Calculated properties

We ran DFT (r2SCAN) on ordered Zr0.75Ti0.25O2 (Pm, No. 6) and found that its median photon energy of the optical transitions is 7.742 eV. We ran hybrid DFT (HSE06) on Cs3TlCd2Ti2O8 (P-4, No. 81) and found that its median photon energy of the optical transitions is 9.200 eV. When RhPS (P213, No. 198) is calculated with WC, the median photon energy of the optical transitions is 3.397 eV. When AlGeS3 (P-31m, No. 162) is calculated with rev-vdW-DF2, the median photon energy of the optical transitions is 5.320 eV. When Ba2Sr2CuAgSb2 (P-4m2) is calculated with hybrid DFT (HSE06), the median photon energy of the optical transitions is 1.183 eV. When SbAs5S3Se6 (Cm, No. 8) is calculated with HSE06+D3(BJ), the median photon energy of the optical transitions is 2.861 eV. We ran TPSS on RbAlS2 (C2/c, No. 15) and found that its median photon energy of the optical transitions is 7.410 eV. We ran DFT (r2SCAN) on RhBiS (P213, No. 198) and found that its median photon energy of the optical transitions is 2.146 eV. When ordered BeSe0.5Te0.5 (I-42d, No. 122) is calculated with hybrid DFT (HSE06), the median photon energy of the optical transitions is 6.561 eV. When Cd2TaNbO7 (Cm) is calculated with SOGGA11-X, the median photon energy of the optical transitions is 11.72 eV. We ran rev-vdW-DF2 on montroydite (mercury(II) oxide) (Pnma, No. 62) and found that its median photon energy of the optical transitions is 4.936 eV. We ran AK13 on Hf_i× in ordered Hf0.25Zr0.75O2 (I-42m, No. 121) (calculated in a cell of 24 atoms) and found that its median photon energy of the optical transitions is 1.981 eV. We ran hybrid DFT (HSE06) on ordered MgAs0.5P3.5 (P1, No. 1) and found that its median photon energy of the optical transitions is 5.482 eV and its mixing enthalpy with respect to P21/c MgP4 and P21/c MgAs4 is 11.46 meV/atom. When AgSbSe (Pnma) is calculated with mBJ, the median photon energy of the optical transitions is 3.151 eV. When Al2AsN (Cm, No. 8) is calculated with PBE0, the median photon energy of the optical transitions is 6.606 eV. When tetragonal silicon disulfide is calculated with DFT-PBEsol, the median photon energy of the optical transitions is 6.108 eV.